Calculated properties

Cu2AuIn [F-43m] by GGA-PBEsol → formation energy -0.02 eV/atom
OsTaLi2O6 [R3] by MACE-MPA-0 (machine-learned potential) → formation energy -2.13 eV/atom